Simulation summary

h-BN [P63/mmc], C on B's site next to a vacancy of N, at the measured lattice, charge +1, spin 1/2, about C2v symmetry, nucleus: B with 3 N at 1.42 to 1.44 Å, 4.59 Å from the atom with the most spin
functional: hybrid DFT (HSE06)
remark: in a test radical the isotropic part was over 25% off the all-electron value
principal ¹¹B hyperfine value (smallest in size): 6.62 MHz
principal ¹¹B hyperfine value (middle in size): 7.10 MHz
principal ¹¹B hyperfine value (largest in size): 9.74 MHz
core-polarization part of the isotropic ¹¹B hyperfine coupling: 0.24 MHz